Calculated properties

Q: What does SCAN+rVV10 give for Ir1 Sb2 (space group P2_1/c) (remark: doubtful: it includes the strain energy of another functional's geometry)?
A: The E_f is -0.45 eV/atom.

Q: What does PBEsol give for Ba3 Ca4 (space group I4/mmm)?
A: The E_f is 0.02 eV/atom.

Q: What does LDA give for Ge4 In1 Sr2 Zn3 (space group P-4m2) (remark: doubtful: it includes the strain energy of another functional's geometry)?
A: The E_f is -0.37 eV/atom.

Task: estimate the PET-MAD-S 1.6+D3(BJ) (machine-learned potential) result for La3YCu4S4Te4 (space group P1).
Answer: E_f -1.52 eV/atom

Task: estimate the r2SCAN result for Ag5 Au2 Cu1 (space group I4/mmm).
Answer: E_f -0.02 eV/atom

Task: estimate the N12 result for Cs3RbPd2H4 (space group Amm2).
Answer: E_f -0.10 eV/atom

Task: estimate the PBEsol result for Au1 Cs3 O1 (space group P6_3/mmc).
Answer: E_f -0.75 eV/atom

Q: What does r2SCAN give for Nb7Rh6 (space group R-3m)?
A: The E_f is -0.42 eV/atom.

Q: What does r2SCAN give for As8 Cd4 Ge3 Sn1 (space group I-4m2)?
A: The E_f is -0.10 eV/atom.

Task: estimate the WC result for Cr1 Ni3 Pt1 (space group C2/m) (remark: doubtful: it includes the strain energy of another functional's geometry).
Answer: E_f -0.07 eV/atom

Task: estimate the r2SCAN+D3(BJ)-ATM result for Ti4In3 (space group P63/m) (remark: doubtful: it includes the strain energy of another functional's geometry).
Answer: E_f -0.16 eV/atom

Q: What does optB88-vdW give for Pt2 S1 Sn1 Te5 (space group Cm) (remark: doubtful: it includes the strain energy of another functional's geometry)?
A: The E_f is -0.21 eV/atom.

Q: What does HSE06 give for Al1 In1 Sb2 (space group P-4m2)?
A: The E_f is -0.24 eV/atom.

Task: estimate the PET-MAD-S 1.6 (machine-learned potential) result for Sb1 Sc1 Ti2 (space group Cmcm).
Answer: E_f -0.63 eV/atom

Q: What does PET-OMat-S (machine-learned potential) give for BiSbP2Te6 (space group Cm) (remark: doubtful: it includes the strain energy of another functional's geometry)?
A: The E_f is 0.02 eV/atom.

Q: What does TM give for As1 La1 Pt1 (space group I4_1md) (remark: doubtful: it includes the strain energy of another functional's geometry)?
A: The E_f is -1.28 eV/atom.

Q: What does SOGGA give for Ca1 O5 Ru2 S1 (space group Cm) (remark: doubtful: it includes the strain energy of another functional's geometry)?
A: The E_f is -1.27 eV/atom.

Q: What does PET-OMat-S (machine-learned potential) give for Cd1 Cu1 In1 S4 Zn1 (space group I-4)?
A: The E_f is -0.61 eV/atom.

Q: What does PBEsol give for Ni1 Si1 Zr1 (space group Pnma)?
A: The E_f is -0.98 eV/atom.

Task: estimate the PET-OMAD-S (machine-learned potential) result for Hf1 Te4 (space group P4/mcc).
Answer: E_f -0.55 eV/atom

Q: What does WC give for Fe2 Ni3 (space group C2/m) (remark: doubtful: it includes the strain energy of another functional's geometry)?
A: The E_f is -0.05 eV/atom.

Q: What does PET-OMat-S (machine-learned potential) give for WNiAl (space group Cmmm) (remark: doubtful: it relaxed to a cell whose proportions differ from the given one's by over 8%)?
A: The E_f is -0.15 eV/atom.

Task: estimate the rVV10 result for a 2D sheet of Hf1 Se6 Ta2 (space group C2/m) (1L).
Answer: E_f -0.78 eV/atom

Q: What does MACE-MPA-0 (machine-learned potential) give for CsLi3Ta2Nb2S12 (space group C2/m)?
A: The E_f is -0.86 eV/atom.